{"formula": "clean (-111) surface of monoclinic HfO2", "case": "ordered monolayer of the carboxylic acid C13H23F3O2 (R-COOH → RCOO* + H*, R = 12,12,12-trifluorododecyl, H* on a surface anion), 4.58 molecules per nm², 2 per cell", "xc": "BEEF-vdW on rev-vdW-DF2 geometries", "remark": "this kind of calculation missed its lab check; such changes were mostly too negative", "change in work function on coating (the step in the vacuum level, with no band bending) [eV]": 1.40}
{"formula": "(2×1)-reconstructed Si(100) surface with each dimer atom capped by a single F", "case": "etch step (*Si)2(*SiF)SiF + MeOH(g) → (*Si)2(*SiF)Si(OCH3) + HF(g) (MeOH replacing F), 1.18 nm² cell", "xc": "RPBE//r²SCAN+rVV10", "remark": "not checked against measurements", "adsorption energy before reaction (negative if bound) [eV]": 0.07, "reaction energy (from the separated reactants to the separated products) [eV]": 0.34, "reaction energy (from the separated reactants to the adsorbed products, before desorption) [eV]": 0.21, "desorption energy of the gaseous product [eV]": 0.13}
{"formula": "W(110) with adsorbed WF5", "xc": "RPBE//rev-vdW-DF2", "remark": "the same calculation in rev-vdW-DF2 missed its lab check", "adsorption energy (negative if bound) [eV]": -2.46, "formation energy (against W(s), HF(g) and H2(g)) [eV]": -3.29}
{"formula": "pristine Mo(110)", "case": "ordered monolayer of the alkyne C12H5F17 (R-C≡CH → RCC* + ½ H2, R = 1H,1H,2H,2H-perfluorodecyl), 2.86 molecules per nm², 1 per cell", "xc": "r²SCAN+rVV10 on rev-vdW-DF2 geometries", "remark": "this kind of calculation missed its lab check; such changes were mostly too negative", "change in work function on coating [eV]": 0.41}